First-principles data

| Crystal | Space group | Method | Energy of formation [eV per atom] |
|---|---|---|---|
| As1 Hf1 Zr1 | Pnma, No. 62 | r²SCAN | -0.97 |
| ordered V3Ga0.5Al0.5 | Amm2, No. 38 | r²SCAN | -0.22 |
| Ga1 Ir2 Zr2 | Immm, No. 71 | r²SCAN | -0.88 |
| FeRu2(CO)6Cl6·8H2O | P-1, No. 2 | r2SCAN+U+rVV10 | -1.02 |
| B6 Ta2 Y1 | P6/mmm, No. 191 | r²SCAN | -0.70 |
| As3 Ga1 Hf2 | P-4m2, No. 115 | r²SCAN | -0.80 |
| Al1 Au2 Ga1 Sr1 | P4/nmm, No. 129 | r²SCAN | -0.66 |
| Mo1 O6 Pa1 Tb1 | P42nm, No. 102 | r²SCAN | -3.19 |
| Ir1 La1 Zn3 | Cmcm, No. 63 | r²SCAN | -0.45 |
| Bi3 N1 Sc5 | P63/mcm, No. 193 | r²SCAN | -0.99 |
| LaAlSi | P-6m2 | r²SCAN | -0.73 |
| Au3 Ca2 Ga4 | Cmce, No. 64 | r²SCAN | -0.54 |
| As2 Cu1 Zr1 | P4/nmm, No. 129 | r²SCAN | -0.68 |
| Ga1 Nb2 Pt1 | P4/mmm, No. 123 | r²SCAN | -0.51 |
| Ni1 O6 Pb1 Se2 | Cmc21, No. 36 | r2SCAN+U | -1.15 |
| La10Sn4N3 | I4/mmm | r²SCAN | -1.12 |
| As4 Eu1 Mg5 | P-3m1, No. 164 | r²SCAN | -0.95 |
| Ga1 Li1 Pd1 Ti1 | F-43m, No. 216 | r²SCAN | -0.60 |
| K1 Pa1 Sb2 | R-3m, No. 166 | r2SCAN+rVV10 | -0.60 |
| SbP | C2/m | r2SCAN+rVV10 | 0.07 |
| YMgB14 | Imma | r²SCAN | -0.25 |
| O6 Rh1 Y3 | R-3, No. 148 | r²SCAN | -3.12 |
| Ba2AsS3Cl | Pnma | r2SCAN+rVV10 | -1.86 |
| platinum sesquisulfide (Pt2S3) | R-3m, No. 166 | r2SCAN+rVV10 | -0.40 |
| Ag2 F6 Pb1 | P-1, No. 2 | r2SCAN+rVV10 | -1.70 |
| Mg6Pt5Zn | P2/m | r²SCAN | -0.79 |
| I2 Si1 Tb2 | P-3m1, No. 164 | r2SCAN+rVV10 | -1.35 |
| Au2 Cs1 P1 S4 | I222, No. 23 | r2SCAN+rVV10 | -0.53 |
| Nb13Pd3 | Amm2 | r²SCAN | -0.11 |
| Ba1 Ni1 Pa1 Se4 | P21/m, No. 11 | r2SCAN+rVV10 | -1.50 |
| V4Mo2Ru3 | P-3m1 | r²SCAN | -0.21 |
| Ga1 Zn1 Zr2 | P4/mmm, No. 123 | r²SCAN | -0.45 |